r²SCAN with HSE06 band edges gives Ga on Zr's site in HfZrO4 (P-1) (an ordered alloy) (remark: a charge may not be stable; the carriers may be the host's own; this method missed its lab check) a lowest thermodynamically stable charge state of -3 e. HSE predicts that Ir on Zr's site in ZrO2 (Pca21) has a lowest thermodynamically stable charge state of -3 e. DD-RSH-CAM gives As on Al's site in wurtzite AlN (P63mc) (remark: a charge may not be stable; a further charge may be stable) a lowest thermodynamically stable charge state of -4 e. HSE predicts that a Mo-for-Ti substitution (MoTi) in lead zirconate titanate 50/50 (R3m, rhombohedral) (remark: a charge may not be stable; the carriers may be the host's own; a further charge may be stable) has a lowest thermodynamically stable charge state of -2 e. HSE predicts that interstitial Mg in ZnTe (F-43m) (remark: a lower state may be missing; the guest may have taken a host atom's site; this method missed its lab check) has a lowest thermodynamically stable charge state of 0.00 e. r²SCAN with HSE06 band edges gives a Cl interstitial defect (Cl_{i}) in dysprosium(III) oxide (Ia-3, cubic) (remark: a lower state may be missing; the guest may have taken a host atom's site) a lowest thermodynamically stable charge state of -1 e. HSE gives an Y-for-Be substitution (YBe) in α-beryllia (remark: this method missed its lab check) a lowest thermodynamically stable charge state of -3 e. r²SCAN with HSE06 band edges gives an As interstitial defect (As_{i}) in InAl7N8 (Cm, monoclinic) (atomically ordered alloy) (remark: a lower state may be missing) a lowest thermodynamically stable charge state of -1 e.